Computed values

When an O atom (bonded to 2 In, 1 Ga and 1 Zn; 3.96 Å from the defect) at interstitial H (charge -1; as a hydroxyl; nearest metals Ga at 2.4 Å, In at 2.6 Å, In at 2.7 Å, Ga at 2.7 Å and Ga at 2.9 Å) in low-density a-InGaZnO4 (ρ = 5.53 g/cm³) is calculated with r²SCAN (remark: not checked against measurements; a learned potential made the glass; metals trap two of the electrons, and in HSE06 such forms are almost never as stable as charge +1; without the cell's charged background, about 0.2 eV higher per unit of positive charge; with the core hole its sign may differ), the initial-state O 1s binding energy relative to the average for oxygen in the defect-free film is 0.23 eV and the initial-state O 1s core-level binding energy shift relative to the same atom in the defect-free structure is -0.04 eV.